Calculated properties

MgZnO2 (Pmc2₁) with 3.12% F substitution for O (1.3×10²¹ cm⁻³), ordered alloy, periodic array of neutral dopants, site beside 2 Mg and 2 Zn, at the undoped r2SCAN lattice, site symmetry m
functional: r²SCAN
remark: not checked against measurements; another form is close in energy, and other methods may prefer it
free-cell lattice strain along a: 0.299 %
lattice strain along b if the cell were freed: 0.355 %
Δc/c upon cell relaxation: 0.385 %
dopant lattice expansion coefficient β = (Δa/a)/N: 2.62 Å³
calculated Eg(strained) − Eg(unstrained) for the dopant-induced lattice strain alone: -0.034 eV